Calculated properties

| Compound | Space group | Case | Functional | Remark | Result |
|---|---|---|---|---|---|
| Al/Ta co-substituted HfO$_{2}$ (monoclinic, P21/c) with cation fractions of 12.5% and 12.5%, respectively | - | zero external stress, random alloy modelled by one Hf$_{24}$Al$_{4}$Ta$_{4}$O$_{64}$ SQS | r²SCAN | not checked against measurements | calculated E$_{gap}$ (counting any defect levels) 3.9 eV |
| NiCl$_{2}$(10-14) with a single NiCl$_{2}$ unit added | - | reaction Ni* + 2 Cl* + 2 CO(g) → NiCl2(CO)2(g) at the added Ni atom (originally bonded to 4 Cl), cell area 1.44 nm² | rev-vdW-DF2//r²SCAN+rVV10 | not checked against measurements; its electronic state is in doubt | total reaction energy per atom removed -1.25 eV |
| an isolated pair of neutral Mo and Lu atoms | - | lowest electronic state found, head-on collision, by centre-of-mass energy | scalar-relativistic MP2 | not checked against measurements; less sure, as one determinant describes the pair poorly; far from CCSD(T), as second order isn't enough | r$_{min}$ at 3 eV 1.715 angstrom |
| AlNi | #221 | nickel-site antimony | GGA-PBEsol | not checked against measurements; may not be converged with the cell's size | ΔE$_{f}$ relative to the most stable Sb site (Ni-rich limit set by E$_{f}$ = 0 for a native defect) 3.08 eV; ΔE$_{f}$ relative to the most stable Sb site (Al-rich limit set by E$_{f}$ = 0 for a native defect) 1.09 eV; relative formation energy of Sb (most stable site = 0) at chemical potentials midway between the two limits 2.08 eV |
| bare Ru(0001) | - | reaction HfCp(NMe2)3 → C11H22HfN3* + H* (by C-H scission; HfCp(NMe2)3 = (cyclopentadienyl)tris(dimethylamido)hafnium) at a full inhibitor layer of benzotriazole (bound by benzotriazole → C6H5N3*; 1.9 per nm²), less one molecule per cell,, 1.57 nm² cell, gas at 10 Pa | transition-state theory on r²SCAN+rVV10 | not checked against measurements; a spectator ligand has slipped on or left its metal; assumes that the H is carried off; with estimated vibrations | log10 of the site-normalised net rate (s⁻¹) at 150 °C, parallel reactions not considered 4.1; log10 of the site-normalised net rate (s⁻¹) at 250 °C, parallel reactions not considered 4.1; log10 of the site-normalised net rate (s⁻¹) at 350 °C, parallel reactions not considered 3.9 |
| OH adsorbed on Si(110), with one H on each top Si atom | - | coverage 0.80 per nm², intact | r²SCAN+rVV10 | a bond of the surface opens | surface deformation energy 2.57 eV; E(adsorbate in adsorbed geometry) − E(relaxed free adsorbate) 0.00 eV; interaction energy between the distorted adsorbate and distorted surface -4.79 eV; E$_{ads}$,nl (nonlocal dispersion part of the adsorption energy) -0.07 eV; change in vibrational zero-point energy (ZPE) due to adsorption 0.13 eV; highest harmonic wavenumber of the adsorbate 3757 cm-1 |
| non-crystalline In–Ga–Zn oxide with [In]:[Ga]:[Zn] = 3:1:1 | - | O atom (neighbours Ga at 1.95 Å (which has 4 O), In at 2.15 Å (5 O), In at 2.18 Å (5 O), In at 2.25 Å (6 O)), quenched structure 4, no defects | r²SCAN ΔSCF | not checked against measurements; a learned potential made the glass | O 1s core-level shift (CLS) from the mean O binding energy in the pristine film 0.71 eV |
| gaseous BMe(PH3) | - | name: methyl(phosphine)boron | ωB97M-V//ωB97X-D3(BJ) | a ground state's spin is unsure | contribution of boron 2p atomic orbitals to the molecular orbital that loses an electron on vertical ionization 57 %; contribution of hydrogen 1s atomic orbitals to the molecular orbital that loses an electron on vertical ionization 24 %; contribution of phosphorus 3p atomic orbitals to the molecular orbital that loses an electron on vertical ionization 7 %; fraction of the vertically ionized orbital outside the occupied free-atom shells 11 %; RMS radius of the vertically ionized orbital 1.7 angstrom |
| monoclinic ZrO$_{2}$(-111) with a bridging hydroxyl coverage of 4.5 OH/nm² | - | reaction O-H* + O-Zr(NEtMe)3* → (O)2Zr(NEtMe)2* + HNEtMe (later ligand exchange; following O-H* + Zr(NEtMe)4 → O-Zr(NEtMe)3* + HNEtMe; the grafted Zr is bonded to two O of the surface), surface supercell of 1.33 nm² | r²SCAN+rVV10 | - | TS distance between the H and N atoms that become bonded 1.37 angstrom; TS bond length of the O–H bond that is cleaved 1.17 angstrom; R(Zr-N) in the transition-state geometry, shorter of the two bonds broken 2.24 angstrom; R(Zr-N) in the transition-state geometry, longer of the two bonds broken 3.28 angstrom; lower bound on the magnitude of the imaginary frequency at the transition state 832 cm-1 |
| cubic BN | - | boron-site tungsten, +1 charge state with 2 unpaired e⁻ | GGA-PBEsol | from a small supercell, whose images affect the defect strongly | interatomic separation r(W-N) for the 4 N atoms closest to W 1.87 angstrom; harmonic tungsten–nitrogen stretch constant for the 4 closest nitrogen atoms 30.0 eV/Å² |
| CH$_{2}$CN adsorbed on the Ni(111) surface | - | - | rev-vdW-DF2 | - | nearest-neighbour C_ads–Ni_surf distance 2.01 angstrom; nearest-neighbour N_ads–Ni_surf distance 1.90 angstrom; adsorbate C–H bond length 1.09 angstrom; d_C–C of the adsorbed species 1.42 angstrom; adsorbate C–N bond length 1.29 angstrom |
| α-cristobalite SiO$_{2}$(101) surface with 4.9 single silanol groups per nm² | - | C atom (in C12H34N4Zr; bonded to 3 H and N; C-N 1.46 Å; one of 3 alike) of reacted Zr(NEtMe)4 (turned into C12H34N4Zr (with H2 from the slab, on O)), adsorption density 0.61 nm⁻² | r²SCAN ΔSCF on r²SCAN+rVV10 geometries | its lab check passed, but had no case like this; other products may be lower | C 1s BE (vs. E$_{vac}$ of the adsorbate-free surface, one-point calibration to experiment) 291.07 eV |
| clean (110) surface of molybdenum | - | surface Mo atom (bonded to 10 Mo, and to O of the adsorbate; 0.1 Å above the adsorbate-free surface's top heavy atom; one of 4 alike) beside reacted Si(nPr)(OMe)3 (split into C5H13O2Si (on Mo) and CH3O (on Mo)), adsorption density 0.65 nm⁻² | RPBE ΔSCF on r²SCAN+rVV10 geometries | its lab check passed, but had no case like this; other products may be lower | molybdenum 3d5/2 electron binding energy below the Fermi level after calibration against a single experimental peak 227.77 eV; molybdenum 3d5/2 core-electron binding energy shift (ΔCEBE) from the same level in the substrate -0.12 eV |
| Si$_{3}$N$_{4}$ (amorphous, surface NH$_{2}$: 4.3 nm⁻², surface NH: 4.3 nm⁻²) | - | etch step (*N)2(*NH)SiF + HF(g) → (*N)2SiF2 + *NH2 (HF breaking the Si-N back bond (to *NH), with a neighbouring group of the surface as the proton's relay), Si center, neighbors before reaction F (1.61 Å), N (1.70 Å), N (1.78 Å) and N (1.82 Å), scission of the 1.70 Å bond, 1.16 nm² cell | r²SCAN+rVV10 | one patch of a glass that a learned potential made; one site of one small amorphous model; the surface is metastable, as it has a lower form | ZPE correction to the reactant adsorption energy 0.07 eV |
| a-InGaZnO$_{4}$ (cooling rate 3 K/ps) | - | O atom (bonded to 1 In and 3 Zn; 2.96 Å from the defect) at an O vacancy (charge 0; the missing O was bonded to 3 In; nearest metals In at 1.9 Å, In at 2.0 Å, In at 2.1 Å, Zn at 2.9 Å and Ga at 3.4 Å) | LAK on r²SCAN geometries | such values missed their lab check; a learned potential made the glass | electric quadrupole coupling constant C_Q of the O-17 nucleus -2.50 MHz |
| gaseous Ge(allyl)Cl3 | - | name: (allyl)trichlorogermane | ωB97M-V without VV10//ωB97X-D3(BJ) | not checked against measurements | static isotropic electronic polarizability α$_{iso}$ 16.2 Å^3 |
| dissociative electron capture by gaseous MoH(CO)2 to give Mo(CO)2⁻ and atomic hydrogen | - | - | ωB97M-V//ωB97X-D3(BJ) | not checked against measurements; unsure, as CCSD(T) disagrees | thermochemical onset at 0 K 1.76 eV |
| hydrogenated amorphous silicon, with 10% H (modelled as H12Si108) | - | reaction Si-Si + H2 → Si-H + H-Si of one molecule with one Si-Si bond, at one 2.34 Å bond picked for a low transition state, with the attacked Si bonded to 4 Si, and the leaving Si to 4 Si at angles of 93°, 104° and 139° to the bond | r²SCAN+rVV10 | barely checked against measurements; a learned potential made the glass; other bonds change too; probably about 0.2 eV too low, to judge by coupled cluster on molecules; the highest of 3 saddles | energy barrier relative to the most stable pre-reaction complex at the bond 0.64 eV |
| scission of chemisorbed SiHI$_{3}$ into adsorbed SiI$_{3}$ and adsorbed H on CsCl-type RuSi(110) with Ru/Si termination | - | - | RPBE//rev-vdW-DF2 | not checked against measurements | energy of reaction with all species adsorbed separately -1.39 eV |
| wurtzite BeO | #186 | beryllium-site germanium, neutral defect, directionally averaged | HSE06 (partly with r²SCAN force constants) + T-matrix and Boltzmann transport | the same calculation in r2SCAN missed its lab check | critical defect density n$_{c}$ for a 10% loss of lattice thermal conductivity (LTC) at 300 K 3.6e+18 cm^-3; critical defect density n$_{c}$ for a 50% loss of lattice thermal conductivity (LTC) at 300 K 4.4e+19 cm^-3 |
| gas-phase dissociative ionization e⁻ + FeCpEt(CO) → FeCp(CO) + C2H5⁺ + 2 e⁻ | - | - | B2GP-PLYP-D3(BJ)//ωB97X-D3(BJ) | not checked against measurements; a ground state's spin is unsure; spin-contaminated | thermochemical onset at 0 K 10.67 eV |
| C₃≡Si• defect near the nitrided SiO$_{2}$/4H-SiC interface on the (0001) and (000-1) faces | - | 0.7 Å into the 4H-SiC from interface 1, the Si face, (0001), of 4H-SiC against nitrided SiO2 | TASK | one site in one model; the same calculation in HSE06 failed its lab check | effective U for charge state 0 1.45 eV |
| Gd-doped wurtzite AlN with Gd on 16.7% of cation sites | - | (0001) film, in-plane biaxial strain +2%, a single quasi-random Al$_{40}$Gd$_{8}$N$_{48}$ configuration | r²SCAN+rVV10 | - | mean net Bader charge of Al 2.48 e; mean net Bader charge of Gd 1.89 e; mean net Bader charge of N -2.38 e |
| Pbcn HfO$_{2}$ (101) slab in vacuum (8 cation layers) | - | indices based on a 4.9 × 5.7 × 5.2 Å unit cell, bare surfaces | r²SCAN+rVV10 | not checked against measurements | surface stress along the 5.71 Å cell edge (tensile positive) 3.35 N/m; surface stress component perpendicular to the 5.71 Å axis (positive in tension) 5.80 N/m; shear surface stress abs(f$_{12}$) (axis 1 along the 5.71 Å lattice vector) 0.06 N/m |
| bond scission of adsorbed SiCl$_{2}$SiCl$_{3}$ that gives SiCl$_{3}$* and SiCl$_{2}$* on the Si-terminated (111) surface of NiSi$_{2}$ | - | - | RPBE//rev-vdW-DF2 | not checked against measurements | energy of reaction with all species adsorbed separately -0.17 eV |
| sinoite (Si$_{2}$N$_{2}$O) | - | silicon-site copper, charge -2, spin 1/2, about C1 symmetry, nucleus: N with 2 Si at 1.64 Å and 1 Cu at 2.02 Å, 2.02 Å from the atom with the most spin | r²SCAN on HSE06 geometries | - | C$_{Q}$(¹⁴N) -1.26 MHz; site spin magnetisation (Voronoi-cell integration) 0.029 electrons |
| Si(O)H + Br channel of gas-phase Si(O)HBr dissociation | - | - | CCSD(T)//ωB97X-D3(BJ) | not checked against measurements | bond dissociation energy (BDE) at 0 K 3.71 eV |
| bare W(110) slab | - | one impact of a neutral 25 eV H atom, perpendicular incidence, nominal impact point 0.1 Å from the topmost W, incidence axis 0.10 Å from W in the top layer and 1.48 Å from W 2.1 Å below that layer, T$_{s}$ = 0 K, evaluated at the projectile's force maximum | r²SCAN+rVV10 on r²SCAN geometries | not checked against measurements; one trajectory, not a mean; leaves out the loss to the electrons, which may be larger | PE vs. resting slab + distant projectile 24.70 eV |
| Y-doped wurtzite Al$_{0.75}$Sc$_{0.25}$N with Y on 8.33% of cation sites | - | (0001) film, in-plane biaxial strain -2%, a single quasi-random Al$_{32}$Sc$_{12}$Y$_{4}$N$_{48}$ configuration | r²SCAN+rVV10 | - | mean Born effective charge of aluminum at right angles to the c axis 2.62 e; Z*$_{33}$(Al), mean, with axis 3 along c 2.72 e; mean Born effective charge of yttrium at right angles to the c axis 3.24 e; Z*$_{33}$(Y), mean, with axis 3 along c 3.31 e; mean Born effective charge of scandium at right angles to the c axis 3.04 e; Z*$_{33}$(Sc), mean, with axis 3 along c 3.22 e |
| non-crystalline In–Ga–Zn oxide with [In]:[Ga]:[Zn] = 4:2:3 | - | O atom (bonded to 3 In and 1 Zn; 2.93 Å from the defect) at an O vacancy holding one H (charge +1; as H on metal; the missing O was bonded to 3 In and 1 Zn; nearest metals In at 2.1 Å, In at 2.3 Å, Zn at 2.4 Å, In at 2.7 Å and Zn at 3.1 Å) | r²SCAN | not checked against measurements; a learned potential made the glass; without the cell's charged background, about 0.2 eV higher per unit of positive charge; with the core hole its sign may differ | initial-state O 1s binding energy relative to the average for oxygen in the defect-free film 0.36 eV; O 1s binding energy shift in the initial-state approximation, relative to the same atom without the defect 0.11 eV |
| bare RuAl(110) | - | Cl atom (in ClSi; bonded to Si) of reacted SiCl2 (split into ClSi (on Al and Ru) and Cl (on Al and Ru)), coverage 1.00 per nm² | RPBE ΔSCF on r²SCAN+rVV10 geometries | its lab check passed, but had no case like this; other products may be lower | chlorine 2p3/2 electron binding energy below the Fermi level after calibration against a single experimental peak 199.00 eV |
| WF$_{3}$Cl + Cl⁻ channel of DEA to gaseous WF$_{3}$Cl$_{2}$ | - | - | B2GP-PLYP-D3(BJ)//ωB97X-D3(BJ) | not checked against measurements; a ground state's spin is unsure | thermochemical onset at 0 K -0.09 eV |